Computed values

When I substituting for S (site 4 of 7) in CdZn6S7 [R3m] (1 in 21) is calculated with r2SCAN, the lattice parameter a is 3.893 Å, the c-axis lattice parameter is 67.31 Å, the average distance from the impurity site to the 4 nearest atoms is 2.791 Å and the relative change in mean atomic volume is 3.509 %. We ran BLYP on the tetragonal CoPtPdNi (100) surface [#119] (5.6 Å thick layer) (remark: doubtful) and found that its spin polarisation near the Fermi level is -69.29 %. We ran EAM (force field) on the (11-20) surface of CoNiCu6 [R3m] (3.7 Å film) and found that its γ_surf is 1.87 J m⁻². When In incorporated on the Ge sublattice (next to 1 Al and 3 Ge) in trigonal AlGeP [#156] (1 in every 8 substituted) is calculated with LMBJ, the calculated maximum bandgap in the neighbourhood of the Fermi energy is 0.425 eV and the calculated energy gap between occupied and unoccupied states is 0.000 eV. When the tetragonal Ti2VGe2 (101) surface [#127] (10.8 Å thick layer) is calculated with r2SCAN, the vacuum work function is 4.07 eV. We ran r2SCAN on the AlB2-type vanadium diboride (10-11) surface (11.7 Å thick layer) and found that its nearest-neighbor distance averaged over all atoms is 1.884 Å, its slab thickness between the outermost nuclei is 10.39 Å and its shortest nearest-neighbor distance is 1.663 Å. When a neutral vacancy on the Ru sublattice in tetragonal HfRu2FeC [#123] (30-atom supercell, elemental reference states) is calculated with optPBE-vdW (remark: doubtful: it includes the strain energy of another functional's geometry), the E_f is 1.05 eV. We ran LDA on tetragonal CaB2C2 [#140] and found that its V/N is 10.1 A^3/atom.